First-principles data

compound  space group  method  colour parameter L*  a* coordinate in CIELAB color space  yellowness (b*)  C*
orthorhombic Zn3AuAg4  #25  r²SCAN  91  -2  15  15
orthorhombic Sn4Cu4Sr3  #71  r²SCAN  75  -1  9  9
Ag4Au5Al  P4/mmm  r²SCAN  93  -4  13  14
tetragonal SnZnMg2Sr  #107  r²SCAN  81  2  8  9
SrAu4Zn  C2/m  r²SCAN  87  -3  9  10
tetragonal Ni2MoSi2  #127  r²SCAN  75  -3  -6  6
orthorhombic Sn6CuSc2  #65  r²SCAN  85  0.00  1  1
monoclinic In2Rh4Ba3  #12  r²SCAN  76  1  -3  3